DFT results

We ran RPBE//rev-vdW-DF2 on CF₃C(O)CHC(CF₂)OH* → CF₂C(O)CHC(CF₃)O* + H* on η2-CuAl(001) (Al/Cu-terminated, axis convention b < c < a) (remark: not checked against measurements) and found that its ΔE_rxn (species adsorbed separately) is -1.06 eV.
We ran r2SCAN+rVV10//rev-vdW-DF2 on *RhH(CO)₄ → *Rh(CO)₄ + *H over Rh(111) (remark: this method puts whole depositions too far uphill; a bond is so stretched that an adsorbate may be little more than its pieces; a ligand is bound by another atom than usual; the slab's lower magnetic state isn't used) and found that its ΔE_rxn (species adsorbed separately) is -0.92 eV.
When the fragmentation of adsorbed Ni(CO)₃ into Ni(CO)₂ and CO adspecies on Al-terminated NiAl(100) is calculated with RPBE//rev-vdW-DF2 (remark: this method puts whole depositions too far uphill), the ΔE_rxn (species adsorbed separately) is -1.16 eV.
We ran rev-vdW-DF2 on SiClI₂* dissociation to SiClI* + I* on the CoSi₂(110) surface exposing both Co and Si (remark: not checked against measurements) and found that its ΔE_rxn (species adsorbed separately) is -0.23 eV.
When the reaction O-V(NMe2)3* → O-VH(NMe2)2* + MeN=CH2 (β-hydride elimination; following O-H* + V(NMe2)4 → O-V(NMe2)3* + HNMe2; the grafted V is bonded to one O of the surface) on hydroxylated α-cristobalite SiO₂(101) with 4.9 single silanols per nm² (A = 1.63 nm² per surface cell) is calculated with r2SCAN+rVV10 (remark: not checked against measurements; the initial surface has a lower form; the reference surface isn't in its lowest form), the energy of reaction to the separated products is 2.21 eV, the E_rxn to the isolated products, best site sampled is 2.10 eV and the reaction energy to the adsorbed products, before desorption is 1.30 eV.
When the reaction C2* → 2 C* on Mo/Si-terminated tetragonal MoSi2(110) is calculated with RPBE//rev-vdW-DF2 (remark: not checked against measurements), the ΔE_rxn (species adsorbed separately) is -0.15 eV.
We ran optB88-vdW//rev-vdW-DF2 on *IrF₄ → *IrF₃ + *F over Ir(100) (remark: this method puts whole depositions too far uphill) and found that its ΔE_rxn (species adsorbed separately) is -0.62 eV.
When the decomposition of surface-bound H₂O to surface-bound OH and H on Mo(110) with 12.5 coadsorbed CO per nm² (in-plane cell area 1.12 nm²) is calculated with rev-vdW-DF2 (remark: not checked against measurements), the ΔE_rxn (species adsorbed separately) is -0.99 eV.